Calculated properties

Q: What does PBE0-D3(BJ) give for the gas-phase reaction Sr(iPr-fmd)2 → Sr(iPr-fmd) + iPr-fmd (iPr-fmd: N,N'-diisopropylformamidinato)?
A: The R(Sr-N_LG) in the reactant, LG = leaving group is 2.483 Å, the Wiberg-Mayer bond order to the leaving group (total) is 0.35, the q$_{Bader}$(LG), reactant (LG = leaving group) is -0.82 e and the bond snapping energy (electronic, unrelaxed fragments) is 418 kJ mol⁻¹.

Q: What does scalar-relativistic ωB97M-V give for an isolated neutral Ne–Rb atom pair (lowest state found, head-on (180° c.m. scattering), c.m. energies) (remark: not checked against measurements)?
A: The classical turning point at 1000 eV is 0.4568 Å and the classical turning point at 3000 eV is 0.2985 Å.

Q: What does r²SCAN+rVV10 give for HfCl$_4$ adsorbate on hydroxylated monoclinic ZrO$_2$($\bar{1}$11) with surface densities of 2.3 nm⁻² terminal OH, 2.3 nm⁻² bridging OH and 2.3 nm⁻² H$_2$O (coverage 0.75 × 10¹⁴ cm⁻², molecular state) (remark: a bond of the surface opens)?
A: The surface deformation energy is 2.02 eV, the adsorbate preparation energy is 2.04 eV, the adsorbate-surface interaction energy relative to the deformed fragments is -6.97 eV, the E$_c$^nl contribution to E$_{ads}$ is -0.65 eV, the zero-point energy change upon adsorption (ΔZPE) is 0.03 eV and the highest harmonic wavenumber of the adsorbate is 340 cm^-1.

Task: estimate the r²SCAN + one-dimensional multiphonon theory with HSE06 coupling result for Hf-site Ta in baddeleyite-type hafnium dioxide (net spin moment: 1 μB for charge 0, 2 μB for charge -1) (remark: such values missed their lab check badly, and real capture can be far faster).
Answer: electron capture cross section by direct multiphonon emission at 300 K for the defect in charge state 0 6.4e-16 cm²